tetragonal Ta5Sb4 in #87, geometry optimized at the r²SCAN level / r²SCAN + SOC + Boltzmann transport with a constant mean free path (remark: the same calculation in r2SCAN missed its lab check; a component's sign depends on the scattering that is assumed) / ordinary R_H at 295 K (H ∥ a, low-field limit, negative if electron-like): 1.40 ×10⁻¹⁰ m³/C / low-field ordinary Hall coeff. (295 K, B ∥ c, n-type negative): -14.4 ×10⁻¹⁰ m³/C / ordinary ⟨R_H⟩ (295 K, B → 0, orientation average): -3.87 ×10⁻¹⁰ m³/C
V_O near the a-SiO2/a-InGaZnO4 interface, model 2, 5.7 Å from interface 1 on the amorphous SiO2 side / TASK (remark: one site in one model; the same calculation in HSE06 missed its lab check) / defect level (+2/0) above E_V of a-InGaZnO4: 1.14 eV